When the gas-phase reaction Li(OMe) → LiH + HCHO is calculated with ωB97M(2)//PBE0-D3(BJ) (remark: not checked against measurements), the ΔH_rxn at 298 K is 226.1 kJ/mol. When the gas-phase reaction OsCp2 + H2O → OsCp(OH) + CpH is calculated with ωB97M-V//PBE0-D3(BJ) (remark: not checked against measurements), the ΔH_rxn at 298 K is 267.1 kJ/mol, the reaction Gibbs energy, ΔrG, at T = 298 K and p = 1 bar is 247 kJ/mol, the reaction Gibbs energy, ΔrG, at T = 500 K and p = 1 bar is 234 kJ/mol and the reaction Gibbs energy, ΔrG, at T = 700 K and p = 1 bar is 222 kJ/mol.